DFT results

| crystal | symmetry | theory | density of electronic states at εF [per eV per atom] |
|---|---|---|---|
| ordered Mg₁.₇₅Zn₀.₂₅In₃ | P1̄ | r²SCAN | 0.41 |
| V5Si3N | P63/mcm | r²SCAN | 0.65 |